{"compound": "CaOsO4", "space_group": "No. 88", "method": "r²SCAN", "mean electron mass [m_e]": 2.13}
{"compound": "Na2HfBr2I4", "space_group": "No. 12", "method": "AM05", "mean electron mass [m_e]": 1.25}
{"compound": "K2NaSb", "space_group": "No. 216", "method": "mTASK", "mean electron mass [m_e]": 0.30}
{"compound": "La2Hf2O7", "space_group": "No. 12", "method": "OFR2", "mean electron mass [m_e]": 0.52}
{"compound": "MgZn2Se3", "space_group": "No. 157", "method": "mBJ", "mean electron mass [m_e]": 0.22}
{"compound": "Cs2SN2", "space_group": "No. 166", "method": "BEEF-vdW", "mean electron mass [m_e]": 1.48}
{"compound": "Li5HBr3F", "space_group": "No. 8", "method": "HSE", "remark": "doubtful", "mean electron mass [m_e]": 1.14}
{"compound": "GaB3Sb3As", "space_group": "Pmm2", "method": "r²SCAN", "mean electron mass [m_e]": 0.27}
{"compound": "Mg2VO3", "space_group": "No. 12", "method": "HSE12", "mean electron mass [m_e]": 0.38}
{"compound": "CdZn2Se2S", "space_group": "No. 9", "method": "LDA", "mean electron mass [m_e]": 0.08}
{"compound": "MgSc2SeSTe2", "space_group": "P1", "method": "GGA-PBEsol", "mean electron mass [m_e]": 1.27}
{"compound": "NaCdI3", "space_group": "No. 12", "method": "r2SCAN+D3(BJ)", "mean electron mass [m_e]": 0.37}
{"compound": "CuAsS2", "space_group": "No. 62", "method": "GGA-PBEsol", "mean electron mass [m_e]": 0.40}
{"compound": "NaRhSe2", "space_group": "No. 160", "method": "revTPSS", "mean electron mass [m_e]": 0.26}
{"compound": "Sr2PtSe", "space_group": "No. 166", "method": "TASK", "mean electron mass [m_e]": 0.31}
{"compound": "tetragonal BaO2", "space_group": "I4/mmm", "method": "r2SCAN+D3(BJ)", "mean electron mass [m_e]": 0.54}
{"compound": "ScGaCO", "space_group": "R-3m", "method": "LDA", "mean electron mass [m_e]": 0.69}
{"compound": "CdZn3Te2Se2", "space_group": "Amm2", "method": "vdW-DF3-opt1", "mean electron mass [m_e]": 0.07}
{"compound": "KNa2Au3P2", "space_group": "No. 166", "method": "HLE17", "mean electron mass [m_e]": 0.34}
{"compound": "Cs2ThCl4IBr", "space_group": "Cm", "method": "SCAN+rVV10", "remark": "doubtful", "mean electron mass [m_e]": 8.72}
{"compound": "Bi3InS6", "space_group": "No. 160", "method": "HSE06+D3(BJ)", "mean electron mass [m_e]": 0.23}
{"compound": "LaThN2I", "space_group": "No. 11", "method": "r2SCAN+SOC", "mean electron mass [m_e]": 0.91}
{"compound": "KTaF6", "space_group": "No. 166", "method": "r²SCAN", "mean electron mass [m_e]": 6.20}
{"compound": "Sr2Ga2Al2TeS7", "space_group": "Cm", "method": "r²SCAN", "mean electron mass [m_e]": 0.41}
{"compound": "GaPSiS", "space_group": "No. 156", "method": "MGGAC", "mean electron mass [m_e]": 0.48}
{"compound": "Sr4BaTe5", "space_group": "I4/mmm", "method": "WC", "mean electron mass [m_e]": 0.37}
{"compound": "ordered In0.25Al0.75S", "space_group": "No. 186", "method": "HSE06+D3(BJ)", "mean electron mass [m_e]": 0.55}
{"compound": "Na2MnSnS4", "space_group": "No. 82", "method": "r²SCAN", "mean electron mass [m_e]": 0.58}
{"compound": "CsKAuSb", "space_group": "No. 40", "method": "GGA-PBEsol", "mean electron mass [m_e]": 0.66}
{"compound": "BaRaSr4S6", "space_group": "No. 12", "method": "GGA-PBEsol", "remark": "doubtful", "mean electron mass [m_e]": 0.42}
{"compound": "ordered RbAu3Se1.5S0.5", "space_group": "No. 8", "method": "r²SCAN", "mean electron mass [m_e]": 0.36}
{"compound": "ordered Cd0.6Mg0.4S0.2Se0.8", "space_group": "No. 160", "method": "r²SCAN", "mean electron mass [m_e]": 0.17}